Formula & Space group & System & Theory & Mean electron effective mass [m_e] & expt. \\
\hline
Ti2LaNaO6 & P4/mmm & - & DFT (PBE) & 0.59 & - \\
ordered In0.5Ga0.5S & - & nanosheet & DFT (PBE) & 0.22 & - \\
high quartz (SiO2) & - & - & DFT-LDA & 0.53 & SiO2 (amorphous): electron mass 0.5 m_e (film, tunnelling effective mass, thermally grown thin oxide, Fowler-Nordheim tunnelling) \\
Na2O & Pnma & uniaxially strained by +3% along [100], zero transverse strain & DFT-LDA & 0.27 & - \\